Calculated properties

compound	space group	case	theory	remark	result
RuIr2VO8	Cmm2	-	PET-OMat-S (machine-learned potential)	-	volume per atom 10.8 Å^3/atom
Ga4Te2SeS	Pm	-	MACE-MPA-0 (machine-learned potential)	-	B_0 34 GPa
Zr3Si3N8	R3	biaxially strained by -2.4% in the (0001) plane	PBEsol	-	a-axis length 8.961 Å; c-axis length 6.790 Å; ρ 4.958 g/cm³; average nearest-neighbor distance 1.805 Å; shortest Si–X distance (X in the first shell) 1.709 Å; longest Si–neighbour distance in the first coordination sphere 1.798 Å
shandite-type Pd3Pb2S2	-	uniaxially strained by -2% along [11-20]	PBEsol	-	avg. transverse strain ε_T 0.694 %
Li8HfO6	R-3	biaxially strained by +1.6% in the (0001) plane	AM05	doubtful: it includes the strain energy of another functional's geometry	total energy per atom referenced to zero strain 1.528 meV/atom
monoclinic GaAlO3	-	under +5.4% shear between [001] and [010]	PBE	doubtful	direction-averaged hole mass m_h (harmonic mean) 4.019 m_0
PbCdF4	P4/mmm	uniaxially strained by -1.5% along [110]	PBE	-	avg. transverse strain ε_T 0.427 %
ordered MgSe0.8Te0.2	I-4m2	-	HSE06	-	calculated lowest direct band-gap energy E_dir 2.890 eV